Computed values

Q: What does r2SCAN give for the scandium zirconium oxide Sc2ZrO (Cmmm)?
A: The formation energy is -1.57 eV/atom.

Q: What does r2SCAN give for Mg2Mn2GeSi (P4mm)?
A: The formation energy is -0.28 eV/atom.

Q: What does r2SCAN+U give for Ti2GeO5 (P-3)?
A: The formation energy is -2.74 eV/atom.

Q: What does r2SCAN+rVV10 give for Sc2V3Sb4 (P21/m)?
A: The formation energy is -0.60 eV/atom.